| formula | space group | method | volume per atom [A^3/atom] |
|---|---|---|---|
| NaLiAl₂Se₄ | C222₁, no. 20 | PBEsol | 25.1 |